With r2SCAN, we obtain for Sc6IrAg5 in Immm a density of states at the Fermi level with spin-orbit coupling of 0.66 per eV per atom.
Calculations on MgTa5C6 in C2/m with r2SCAN yield a density of states at the Fermi level with spin-orbit coupling of 0.23 per eV per atom and an atomization energy per atom with SOC of 7.65 eV atom⁻¹.